Calculations on ScGaAl8N10 in Cm with BEEF-vdW yield an atomic volume of 11.2 Å^3/atom.

Calculations on the (110) surface of Nb5Mn4Ru in P4/mmm (4.3 Å film) with PBEsol yield a work function of 4.41 eV.

Calculations on the (100) face of VCo4Ga3 in I4/mmm (d_slab = 4.0 Å) with r2SCAN (remark: doubtful) yield a magnetization M of 0.46 μB/atom.

With r2SCAN, we obtain for Cu substituting for Pt in Ta3Pt in Pm-3n (1 in 8) a substitution energy of 2.02 eV.

With r2SCAN+D3(BJ), we obtain for Sb3AsS6 in Pmc21 a heat of formation of -0.33 eV/atom.

Calculations on MnS2O6F2 in P-3 with PBEsol+SOC yield a largest atomic spin magnetic moment of 4.526 Bohr magnetons and a largest magnitude of the atomic orbital moment μL of 0.000 Bohr magnetons.

Calculations on a neutral Hf vacancy (14-fold site) in Hf6RuGa2 in P-62m (27-atom cell, from the pure elements) with r2SCAN yield a formation enthalpy of 2.75 eV.

Calculations on the (110) face of HfTiSe4 in Imma (d_slab = 12.9 Å) with GAM (remark: doubtful: the gap is so narrow that the bands may be crossed or inverted) yield a calculated E_gap of 0.04 eV.

With LDA, we obtain for an As substitutional on Se (AsSe) in CuGePSe in R3m (site fraction 1/13) (remark: doubtful: it includes the strain energy of another functional's geometry) a substitution energy of 0.91 eV.

Calculations on the (001) face of HfCrP in Pnma (d_slab = 14.9 Å) with PBEsol yield a surface energy of 2.44 J/m^2.

Calculations on the (110) face of Mg2CuAl in P4mm (d_slab = 8.5 Å) with WC (remark: doubtful: it includes the strain energy of another functional's geometry) yield a surface energy of 0.89 J/m^2.

Calculations on Mn2VCr3W2O16 in Imm2 with r2SCAN (remark: not the ground state) yield a magnetization M of 0.71 μB/atom.